Computed values

[r²SCAN] Pt on Zr's site in amorphous Ni50Zr50, mean over sites (remark: a learned potential made the glass): QB(Pt) = -1.44 e, V_Bader(Pt) = 22.9 Å3, μ(Pt) = 0 Bohr magnetons, distance from Pt to its nearest neighbor = 2.59 angstrom
[r2SCAN on r2SCAN+rVV10 geometries] bare Pt(111), surface Pt atom (bonded to 9 Pt, and to N of the adsorbate; 0.2 Å above the adsorbate-free surface's top heavy atom; one of 2 alike) beside the adsorbed product of the step SiMe3* → SiMe2* + Me* (earlier: SiMe3(NMe2) dissociates at its bond to NMe2), coverage 0.94 per nm² (remark: the program warned about the relaxation's electronic state; the product may have lower forms): ground-state q_Bader(Pt) = 0.13 e, final-state partial charge on Pt from Bader analysis, including the charge of the core hole = 0.15 e, difference between the highest and lowest initial-state Pt 4f7/2 shifts of like atoms = 0.08 eV